First-principles data

| compound | space group | method | remark | highest-frequency Γ mode without LO–TO splitting [cm⁻¹] |
|---|---|---|---|---|
| AlB$_{5}$N$_{6}$ | P3m1, no. 156 | PBEsol | without LO-TO splitting | 1245 |